Computed values

formula & case & theory & remark & isotropic component of the ⁹¹Zr hyperfine tensor [MHz] \\
\hline
monoclinic ZrO₂ & Fᵢ-Ga_{Zr} complex, charge -1, spin 1/2, about C1 symmetry, nucleus: Zr with 8 O at 2.05 to 2.36 Å, 2.22 Å from the atom with the most spin & DD-PBE0 on HSE06 geometries & this charge is never the stable one; the isotropic part is numerically unsure by about 3 MHz; the isotropic part lacks core polarization & 12.9 \\